formula, case, functional, remark, "log10 rate constant (cm3 molecule-1 s-1, 100 °C, high-P limit)", "log10 rate constant (cm3 molecule-1 s-1, 200 °C, high-P limit)", "log10 rate constant (cm3 molecule-1 s-1, 300 °C, high-P limit)", "log10 rate constant (cm3 molecule-1 s-1, 400 °C, high-P limit)"
the gas-phase addition MoO2Br2 + SiH2Cl2 → MoO(SiH2ClO)Br2Cl, -, transition-state theory with Eckart tunneling on CCSD(T)//ωB97X-D3(BJ), "not checked against measurements; may be far slower at low pressure; its basis overbinds saddles with such heavy atoms, so the barrier is probably too low", -27.4, -24.8, -23.2, -22.0
gas-phase oxidative addition Pt(acac)2 + SiH4 → PtH(SiH3)(acac)2, acac: acetylacetonate, transition-state theory with Eckart tunneling on ωB97M-V//ωB97X-D3(BJ), this method missed its lab check on rates; may be far slower at low pressure, -27.7, -24.4, -22.2, -20.7